Computed values

r2SCAN+rVV10 predicts that Ti4BaSe8 (space group R-3m) has a mean Bader basin volume (Ba) of 30.1 Å³, a mean Bader basin volume (Ti) of 9.8 Å³ and a mean Bader basin volume (Se) of 32.8 Å³. r²SCAN predicts that In3Pd2Mg8 (space group Cmmm) has a mean Bader basin volume (Mg) of 8.3 Å³, a mean Bader basin volume (Pd) of 47.2 Å³ and a mean Bader basin volume (In) of 41.8 Å³. r2SCAN+U shifted to the HSE06 gap predicts that elpasolite UNaCs2Cl6 has a refractive index at long wavelengths of 1.69, an electronic permittivity of 2.85, a refractive index at 589 nm of 1.73, a Abbe number of 18, an onset of direct absorption at 1 per μm of 3.08 eV and a calculated onset above band gap of 0.03 eV. r²SCAN gives Al2ZnAu2Ca (space group P-3m1) a colour CIELAB (L*) of 84, a colour CIELAB (a*) of -2, a colour CIELAB (b*) of 3 and a colour CIELAB (C*) of 4. r²SCAN gives D-type Tm2S3 (remark: 4f levels left out) an energy above hull of 13 meV/atom and a density of 6.34 g/cm³. Experiment gives Tm2S3 (new type) a density of 6.06 g/cm³ (phase obtained by shock compression). r²SCAN predicts that IrMgO4 (space group P21/c) has an electrons per atom (filled shells, Ir 5d) of 6.1, a band centre from the Fermi level (filled shells, Ir 5d) of -5.05 eV, an electrons per atom (filled shells, O 2p) of 4.9 and a band centre from the Fermi level (filled shells, O 2p) of -3.64 eV. r²SCAN predicts that AgF3 (space group Im-3) has a shear modulus of 14.8 GPa, a Young's modulus of 35.0 GPa, a Poisson ratio of 0.19, a density of 4.33 g/cm³, a hydrostatic bulk modulus of 18.6 GPa and a universal anisotropy index of 1.0. r²SCAN predicts that TaNiIrZn (space group I-4m2) has a permittivity at 633 nm (ε1) of 13 and a permittivity at 633 nm (ε2) of 29. r²SCAN predicts that RhLi4H6 (space group R-3c) has a nearest neighbours (Rh–H) of 1.71 Å and a nearest neighbours (Li–H) of 2.03 Å. r²SCAN predicts that HfOS (space group P4/nmm) has a volume of 13.5 Å³/atom. r²SCAN predicts that Sr2Li3C6O6N6F (space group P63/m) has an electron effective mass of 4.80 m_e. r2SCAN+rVV10 gives Ba4N2BrCl (space group R-3m) a volume of 28.0 Å³/atom.